Calculated properties

- substitutional N on an O site near the amorphous Al<sub>2</sub>O<sub>3</sub>/amorphous In<sub>3</sub>GaZn<sub>2</sub>O<sub>8</sub> interface, within non-crystalline In<sub>3</sub>GaZn<sub>2</sub>O<sub>8</sub>, 0.1 Å from interface no. 1: r2SCAN (remark: one site in one model; a metastable level in HSE06; the glass itself may hold the carrier; the same calculation in HSE06 missed its lab check) (+1/0) charge transition level above the a-In<sub>3</sub>GaZn<sub>2</sub>O<sub>8</sub> VBM 0.56 eV, (0/-1) charge transition level above the a-In<sub>3</sub>GaZn<sub>2</sub>O<sub>8</sub> VBM 0.80 eV
- Zn on Hf's site near the interface of amorphous HfO2 on amorphous In3GaZn2O8, 2.0 Å into the amorphous HfO2 from interface 1, at a site bonded to 8 O: HISS (remark: one site in one model; a metastable level in HSE06; includes a wider rearrangement of the stack; involves a charge at which the stack's own anions bond to each other; the same calculation in HSE06 missed its lab check) (+1/0) charge transition level above the a-In<sub>3</sub>GaZn<sub>2</sub>O<sub>8</sub> VBM 1.11 eV